Calculated properties

Task: estimate the optB88-vdW//rev-vdW-DF2 result for the (2 1 3) surface plane of tetragonal WSi2 (tungsten silicide) [#139] (axes: 3.2 × 3.2 × 7.9 Å) (remark: not checked against measurements).
Answer: workfunction 4.5 eV
In the lab, WSi2 (I4/mmm) shows a work function of 4.62 eV.

Q: What does LDA on r²SCAN+rVV10 geometries give for a short-circuited NbN(111)/HfO2(001)/NbN(111) capacitor with a polar Pca2_1 film and Nb-terminated electrodes (thickness: 8 cation planes, electrodes: NbN (B1) strained to the film, model: abrupt single-domain, P reference: cubic fluorite) (remark: the same calculation in r2SCAN+rVV10 missed its lab check; includes any change in the interface's bonding)?
A: The ΔφBn on switching P from pointing toward the electrode to pointing away from it is -0.61 eV.

Q: What does PBEsol give for sphalerite-structure AlN:(Mg,Si) with 25 at.% Mg and 25 at.% Si relative to all cations (σ = 0, single SQS configuration, Al24Mg12Si12N48) (remark: not checked against measurements)?
A: The ΔE relative to wurtzite is 48.7 meV per formula unit.

Task: estimate the HSE06 ΔSCF on r²SCAN geometries result for the H(i)–Sn(Si) center in quartz (SiO2) [#154] (charge -1, atom: O with 1 Si at 1.58 Å and 1 Sn at 2.08 Å, 1.7 Å from the defect) (remark: such values missed their lab check).
Answer: change in oxygen 1s binding energy from its perfect-crystal value -3.15 eV

Q: What does DD-PBE0 on HSE06 geometries give for Cu on Hf's site in monoclinic HfO2 [P21/c] (charge -2, spin 1/2, about C1 symmetry, nucleus: O with 4 Hf at 2.12 to 2.25 Å, 4.4 Å from the atom with the most spin)?
A: The Fermi contact hyperfine coupling a_iso of ¹⁷O is -2.42 MHz, the anisotropic ¹⁷O hyperfine coupling constant b (A∥ = a + 2b) is -0.93 MHz, the electric quadrupole interaction constant eQV_zz/h of O-17 is -0.75 MHz and the integrated spin magnetization in the atom's Voronoi volume is 0.005 electrons.

Task: estimate the DD-PBE0 result for the chlorine-on-oxygen substitutional defect in amorphous indium-gallium-zinc oxide (In:Ga:Zn molar ratio of 1:3:2) (O site originally coordinated by Ga (1.82 Å) and three Zn (1.99, 2.00 and 2.02 Å)) (remark: a learned potential made the glass; not checked against measurements; one site in one model; includes a lasting rearrangement of the glass).
Answer: trap depth Ec − Et (+/-) 0.25 eV

Task: estimate the transition-state theory on optB88-vdW//r²SCAN+rVV10 result for the reaction N-H* + MoO2Cl2 → N-MoO2Cl* + HCl at a full inhibitor layer of benzotriazole (bound by benzotriazole + NH2* → C6H4N3* + NH3; 3.4 per nm²) on non-crystalline Si3N4 with 4.3 surface NH2 and 4.3 surface NH per square nanometer (1.16 nm² surface unit cell, gas-phase pressure of 10 Pa) (remark: not checked against measurements; a higher saddle may lie on the way; an unconfirmed saddle; its edge-sharing tetrahedra may be unusually reactive; one patch of a glass that a learned potential made; other bonds change too; the by-product is still bonded; the slab has a lower form; with estimated vibrations).
Answer: log10(net TOF / s⁻¹) at 250 °C, without competing reactions -8.8, log10(net TOF / s⁻¹) at 400 °C, without competing reactions -7.0 and log10(net TOF / s⁻¹) at 550 °C, without competing reactions -5.8

Q: What does r²SCAN-D4/SMD//B3LYP-D4 give for H2PO4⁻-mediated Al–O bond scission in the Al2O3 model cluster Al(OH)2(H2O)-OAl(OH)2(H2O) in water (explicit solvation by 3 further H2O, 1 mol dm⁻³ etchant, mechanism in which the metal first coordinates the new ligand) (remark: this method missed its lab check; includes the metal's uptake of water; the metal may hold too few waters; forms with a further bridge, which can be much lower, were left out)?
A: The relative Gibbs energy of the pre-reactive complex (25 °C, separated reactants as zero) is -27.3 kJ mol⁻¹, the activation free energy from the separated reactants to the first transition state (Al–O bond formation) at 25 °C is -12.2 kJ mol⁻¹, the relative Gibbs energy ΔG of the intermediate (bond uncleaved, incoming non-water group bound to the metal, 25 °C, separated reactants as zero) is -57.8 kJ mol⁻¹, the relative free energy of TS2 at 25 °C (Al-O cleavage, separated reactants taken as zero) is -19.3 kJ mol⁻¹ and the Gibbs free energy change from the separated reactants to the product complex at 25 °C is -47.3 kJ mol⁻¹.

Task: estimate the RPBE on rescaled rev-vdW-DF2 geometries result for Sn in place of one Ni atom 5.0 Å below the Ni/Si-terminated NiSi(010) surface (axes b < a < c) (remark: the same calculation in rev-vdW-DF2 missed its lab check on pure metals).
Answer: substitution energy (Sn taken from solid α-Sn, Ni returned to ferromagnetic solid Ni) 3.92 eV

Task: estimate the binary-encounter-Bethe (BEB) theory on Hartree-Fock orbitals with an ωB97M-V threshold result for gaseous GeMe(OH) (name: hydroxo(methyl)germanium) (remark: not checked against measurements).
Answer: kiz (Maxwellian, Te = 2 eV) 3.6e-16 m³/s, kiz (Maxwellian, Te = 3 eV) 2.3e-15 m³/s, kiz (Maxwellian, Te = 5 eV) 1.3e-14 m³/s and kiz (Maxwellian, Te = 10 eV) 6.1e-14 m³/s

Q: What does r²SCAN on HSE06 geometries give for the point defect Ge(Al) in α-Al2O3 [#167] (charge -2, spin 1/2, about C3 symmetry, nucleus: Al with 6 O at 1.86 to 1.97 Å, 3.21 Å from the atom with the most spin) (remark: this charge is never the stable one)?
A: The ²⁷Al nuclear quadrupole coupling constant (NQCC) is 2.45 MHz and the integrated spin magnetization in the atom's Voronoi volume is 0.000 electrons.

Task: estimate the optB86b-vdW result for a vertical heterostructure of anti-aligned MoS2 (bottom, AbA) and WS2 (top, BaB) monolayers (stacking listed bottom to top, anions in uppercase, layers strained to a common in-plane lattice constant) (remark: not checked against measurements).
Answer: valence band maximum with respect to the top-surface vacuum level -5.595 eV and E_CBM − E_vac (top side) -4.336 eV